Simulation summary

At the r2SCAN+rVV10 shifted to the HSE06 gap level, C$_{9}$H$_{17}$NO$_{3}$ (P2$_{1}$, #4) shows a RI (long-wavelength limit) of 1.57, an ion-clamped dielectric constant of 2.48, a 589 nm refractive index of 1.59, a long-wavelength birefringence of 0.041, a birefringence Δn at 589 nm of 0.044 and a ν$_{d}$ of 62.
According to r2SCAN, RbCaCdF$_{6}$ (Imma, #74) has a Ca quadrupolar coupling constant C$_{Q}$ (absolute value) of 4.50 MHz, a highest nuclear quadrupole resonance frequency of calcium of 0.964 MHz, a Cd-site V$_{zz}$ of -7.13 ×10²¹ V/m² and an EFG asymmetry parameter η at the Cd site of 0.50.